Calculated properties

| compound | case | method | remark | result |
|---|---|---|---|---|
| Mo(110), with half a layer of O in threefold hollows (2×1) | Si atom (in H6NSi3; bonded to 2 H and N, and to Mo of the surface) of reacted trisilylamine (split into H6NSi3 (on Mo and O) and 3 × H (on Mo)), coverage 0.89 per nm² | PBEsol ΔSCF on r2SCAN+rVV10 geometries | its lab check passed, but had no case like this; other products may be lower | Si 2p3/2 core-electron binding energy (CEBE) from E_F on a scale anchored to one measured line 99.96 eV |
| Si | Te–vacancy defect pair (Te(Si)–V(Si)), charge -1, spin 1/2, about Cs symmetry, nucleus: Si with 4 Si at 2.36 to 2.41 Å, 2.41 Å from the atom with the most spin, mean of 2 alike | r2SCAN on HSE06 geometries | - | spin density integrated over the atom's Voronoi cell 0.053 electrons |
| gas-phase reaction BH2N(CH3)2 → BH2N(CH2)(CH3) + H | - | rev-vdW-DF2//PBE0-D3(BJ) | not checked against measurements | enthalpy change for the reaction at 298 K 382.3 kJ/mol |
| Si-doped orthorhombic Pbcn Hf0.5Zr0.5O2 with 18.8% of cation sites doped | stress-free, one quasi-random Hf13Zr13Si6O64 cell | HSE06 on r2SCAN+rVV10 geometries | not checked against measurements; the monoclinic phase is strongly distorted | total energy difference with respect to the monoclinic polymorph 57.9 meV per formula unit |
| amorphous indium-zinc oxide (1:1 In:Zn) | In atom (bonded to 5 O at 2.06 to 2.21 Å) (the lower in coupling of 2 such), defect-free, quenched sample 2 | HSE06 on r2SCAN geometries | such values missed their lab check, which had only other elements; a learned potential made the glass | ¹¹⁵In NMR quadrupolar coupling parameter C_Q -238 MHz |
| amorphous Ga-Zn oxide (Ga:Zn = 5:1) | Ga atom (bonded to 4 O; 3.71 Å from the defect) at an O vacancy holding one H (charge -1; as H on metal; the missing O was bonded to 3 Ga; nearest metals Ga at 1.3 Å, Ga at 2.0 Å, Ga at 2.4 Å, Ga at 3.0 Å and Ga at 3.5 Å) | HSE06 on r2SCAN geometries | such values missed their lab check; a learned potential made the glass; metals trap two of the electrons, and in HSE06 such forms are almost never as stable as charge +1 | ⁷¹Ga quadrupole coupling C_Q (eQV_zz/h) 27.4 MHz |
| otherwise passivated Si(110):H surface | reaction SiCl3* + H* → SiCl2* + HCl(g) (elimination from an adsorbed fragment; the group's Cl leaves with the other site's H, and its Si atom bonds to that site) at two bonded surface atoms (Ge-SiCl3 and Ge-H), 1.25 nm² cell | HSE06-D3(BJ)//r2SCAN+rVV10 | its k-points omit Γ, so the gap may be too wide | calculated E_gap (thin slab, incl. surface states, before reaction) 2.49 eV; ε_HOMO of the starting slab relative to the vacuum level -5.88 eV; position of the initial slab's lowest empty electronic state relative to E_vac -3.40 eV; calculated band gap of the thin slab after the reaction step (surface states included, any gas-phase product removed) 2.23 eV; highest occupied level of the slab relative to the vacuum level after the reaction and removal of any gaseous product -5.63 eV; energy of the slab's lowest unoccupied state relative to the vacuum level after reaction and removal of any gas-phase product -3.40 eV |
| amorphous InGaZnO4 of low density (4.75 g/cm³) | In atom (neighbours O at 2.02, 2.06, 2.06 and 2.11 Å; nearest metal Zn at 3.26 Å; 4.72 Å from the defect) at an O vacancy holding one H (charge 0; as H on metal; the missing O was bonded to 2 In and 1 Ga; nearest metals Ga at 1.8 Å, In at 2.2 Å, In at 2.4 Å, Ga at 3.3 Å and Zn at 3.3 Å) | r2SCAN | not checked against measurements; a learned potential made the glass; it may ionize in a larger cell; this method's Ga and In couplings were 30 to 70% too small in two measured radicals; the isotropic part lacks core polarization; this form is never the stable one in HSE06 | isotropic part of the ¹¹⁵In hyperfine tensor 245 MHz; smallest-magnitude principal value of the ¹¹⁵In hyperfine tensor 241 MHz; ¹¹⁵In HFCC (intermediate-magnitude principal component) 241 MHz; ¹¹⁵In hyperfine coupling tensor principal component (largest in magnitude) 253 MHz |
| CHNH2* → CHNH* + H* on the Al-terminated RuAl(100) surface | - | rev-vdW-DF2 | this method missed its lab check | activation barrier relative to the adsorbed reactant 0.83 eV |
| atomic F adsorbed on Ru(0001) precovered with 9.8 F per nm² | 1.02 nm² cell | rev-vdW-DF2 | - | nearest-neighbour F_ads–Ru_surf distance 1.91 Å |
| gas-phase ion-pair formation e⁻ + SiH2F(NsBu2) → SiHF(NsBu2)⁺ + H⁻ + e⁻ | - | ωB97M-V//ωB97X-D3(BJ) | not checked against measurements | thermochemical threshold at 0 K 9.29 eV |
| In-Ga-Zn oxide (amorphous, 4:2:3 metal atomic ratio) | Zn atom (bonded to 4 O; 3.74 Å from the defect) at interstitial H (charge -1; as a hydroxyl; nearest metals In at 2.4 Å, In at 2.5 Å, Ga at 2.9 Å, Ga at 2.9 Å and In at 3.1 Å) | LAK on r2SCAN geometries | such values missed their lab check; a learned potential made the glass; it may ionize in a larger cell; metals trap two of the electrons, and in HSE06 such forms are almost never as stable as charge +1; includes a lasting rearrangement of the glass | ⁶⁷Zn C_Q -23.9 MHz |